Calculated properties

- cubic Co1 Hf1 Ir1 Sc1 (space group F$\bar{4}$3m), biaxial ε$_∥$ = -2%, (110) plane: PBEsol magnetic moment 0.18 μB per atom
- cubic O7 Ti2 V2 (space group Fd$\bar{3}$m): HSE12s magnetic moment 0.36 μB per atom